RuPtCu2Al8 (C2) / DFT-PBE / DOS near EF (about ±0.4 eV) 0.453 states/eV per atom
ordered Zr₀.₂₅Hf₀.₇₅Si (Cmc2₁), Cmc21 chemical order, 50% hetero-pairs / DFT-r2SCAN / DOS near EF (about ±0.4 eV) 0.254 states/eV per atom / E − E(Cmc21 order, 40% unlike pairs) 0.368 meV/atom
NbVO₄ (I4₁md) / DFT-PBEsol / DOS near EF (about ±0.4 eV) 0.406 states/eV per atom / spin polarisation of the electronic states near the Fermi level 76.56 % / largest atomic spin magnetic moment 1.621 Bohr magnetons
TaVSe5 (P2/m) / DFT-PBEsol / DOS near EF (about ±0.4 eV) 0.553 states/eV per atom / spin polarisation of the electronic states near the Fermi level 19.09 % / largest atomic spin magnetic moment 0.676 Bohr magnetons